First-principles data

Q: What does r2SCAN+rVV10 give for Tl2Hg3Te4 in C2/c?
A: The enthalpy of formation is -0.24 eV atom⁻¹.

Q: What does r2SCAN+rVV10 give for Cs2PdBi2 in Cmcm?
A: The enthalpy of formation is -0.51 eV atom⁻¹.

Q: What does r2SCAN+rVV10 give for orthorhombic I4Na2Pb in Cmmm, #65?
A: The enthalpy of formation is -1.15 eV atom⁻¹.

Task: estimate the DFT (r2SCAN) result for cubic AlSe3Y4 in Pm-3m, #221.
Answer: enthalpy of formation -1.64 eV atom⁻¹

Task: estimate the r2SCAN+U result for orthorhombic AsBa24Mn7O40 in Imm2, #44.
Answer: enthalpy of formation -2.65 eV atom⁻¹

Q: What does DFT (r2SCAN) give for Fe3N in C2221?
A: The enthalpy of formation is -0.02 eV atom⁻¹.

Task: estimate the DFT (r2SCAN) result for La2SbO in P4/nmm.
Answer: enthalpy of formation -2.33 eV atom⁻¹

Task: estimate the r2SCAN+rVV10 result for AgCu2GeTe4 in I-42m.
Answer: enthalpy of formation -0.09 eV atom⁻¹